| crystal | symmetry | method | magnetic moment [μ_B/atom] |
|---|---|---|---|
| Ca1 Cu1 Mg1 Se4 V1 | P4/nmm, #129 | r²SCAN | 0.00 |